Q: What does HSE06 with spin–orbit coupling give for the InAsP (P fraction 0.0625)/InGaAs (In fraction 0.1875) interface on a (001) InAs₀.₂₅P₀.₇₅ substrate?
A: The electron barrier from the first layer into the second is 0.185 eV, the hole barrier from the first layer into the second is -0.0690 eV, the calculated first layer's gap is 0.381 eV and the calculated second layer's gap is 0.498 eV.

Q: What does HSE06 with spin–orbit coupling give for the SiGe (Ge fraction 0.625)/Si interface on a (001) Si₀.₇₅Ge₀.₂₅ substrate?
A: The electron barrier from the first layer into the second is -0.384 eV, the hole barrier from the first layer into the second is 0.531 eV, the calculated first layer's gap is 0.814 eV and the calculated second layer's gap is 0.961 eV.

Task: estimate the HSE06 with spin–orbit coupling result for the ZnO/MgZnO (Mg fraction 0.25) interface on a (10−10) Mg₀.₁₂₅Zn₀.₈₇₅O substrate.
Answer: electron barrier from the first layer into the second 0.314 eV, calculated first layer's gap 2.47 eV and calculated second layer's gap 3.02 eV

Task: estimate the HSE06 with spin–orbit coupling result for the GaSb/InGaAs (In fraction 0.9375) interface on a (001) GaSb substrate.
Answer: electron barrier from the first layer into the second -0.892 eV, hole barrier from the first layer into the second 0.544 eV, calculated first layer's gap 0.589 eV and calculated second layer's gap 0.241 eV